Simulation summary

Within DFT (r2SCAN), δ-Pd2Al3 is found to have a theoretical E_gap of 0.0 eV.